- an O vacancy near the interface of SiO2 on Si0.75Ge0.25(110) strained to Si, 0.3 Å into the amorphous SiO2 from interface 1, at a site bonded to 2 Si: HISS (remark: one site in one model; shallow levels aren't counted) stable charge across the gap of Si0.75Ge0.25 0.00 e